Computed values

With r2SCAN, we obtain for an extra F atom in amorphous Ru70Ta30 (mean over cells, most stable site half filled in equilibrium with ideal F2 gas) (remark: not checked against measurements; the glass itself settled at a site, which makes this unsure; a most stable site has a host atom moved to another place, and a lower one may have been missed; a learned potential made the glass) a log10 of the gas pressure in bar (25 °C) of -57.8, a log10 of the gas pressure in bar (100 °C) of -44.5 and a log10 of the gas pressure in bar (400 °C) of -21.0.